Computed values

Y2Cu2Te (P-6m2) by DFT (r2SCAN) -> bulk modulus K 75 GPa
AlBNP (Pmc21), under biaxial strain of +3% in the (001) plane by PET-OMat-S (machine-learned potential) -> mean atomic volume 12 Å^3/atom
RbNaTeCl6 (P312), same cell size and shape as RbNaTeBr6 by DFT (r2SCAN) (remark: without LO-TO splitting) -> highest Γ-point phonon frequency 267 cm⁻¹
BeCd2ZnS4 (R3m), +2.4% uniaxial strain along [11-20] by DFT (r2SCAN) -> c 38.77 angstrom, D_calc 4.184 g/cm^3, mean distance to the closest neighbouring atom 2.320 angstrom, shortest Be–X distance (X in the first shell) 2.062 angstrom, longest Be bond length in the first coordination shell 2.360 angstrom, avg. transverse strain εT -0.759 %
MgHgZn2O4 (P3m1) by WC (remark: doubtful: it includes the strain energy of another functional's geometry) -> formation energy per atom -1.4 eV/atom
TiNbO4 (I-4m2) by DFT (r2SCAN) -> mean atomic volume 12 Å^3/atom
TaS2IBr (P-1) by r2SCAN+D3(BJ) -> electron band mass 1.20 m_e
Ga4AlP3As2 (R3m), same cell size and shape as In4AlP3As2 by SCAN+rVV10 (remark: doubtful: the gap is so narrow that the bands may be crossed or inverted) -> computed smallest direct gap 0.143 eV